Simulation summary

Formula; System; Functional; Remark; Result
pristine RuAl (110) facet; "surface Ru atom (bonded to H, 6 Al and 4 Ru; level with the adsorbate-free surface's top heavy atom; one of 2 alike) beside reacted PH3 (split into HP (on Ru) and 2 × H (on Ru)), surface coverage 1.00 nm⁻²"; RPBE ΔSCF on r2SCAN+rVV10 geometries; "its lab check passed, but had no case like this; its calibration, in a metal, may not carry over; other products may be lower"; Ru 3d5/2 core-level binding energy relative to E_F (calibrated against one experimental peak) 278.65 eV
aqueous conversion of [In(HO2)3(H2O)3] (octahedral, singlet, ligand bound by 3 O, protonated at O ×3) to [In(HO2)3(H2O)4] (pentagonal bipyramidal, singlet, ligand bound by 3 O, protonated at O ×3); "balanced by liquid water; ligand, in any protonation state: peroxide"; PBE0-D3(BJ)/SMD//B3LYP-D4 with no outer waters; not checked against measurements; standard Gibbs free energy change at 25 °C 27.1 kJ mol⁻¹
eta-phase (Nb3Ni2Si); r2SCAN-relaxed structure; r2SCAN + Boltzmann transport with a constant mean free path; not checked against measurements; "orbital MR (B ⊥ I, Bλ = 100 T nm, three-axis average) 6.2 %; orbital MR (B ⊥ I, Bλ = 1000 T nm, three-axis average) 110 %; longitudinal orbital magnetoresistance Δρ/ρ at Bℓ = 100 T nm, averaged over three axes 3.9 %; longitudinal orbital magnetoresistance Δρ/ρ at Bℓ = 1000 T nm, averaged over three axes 41 %"
reaction Rh(SiH3)(CO)2(g) + e⁻ → Rh(CO)2⁺(g) + SiH3(g) + 2e⁻; -; B2GP-PLYP-D3(BJ)//ωB97X-D3(BJ); "not checked against measurements; a ground state's spin is unsure"; thermodynamic threshold energy at 0 K 11.02 eV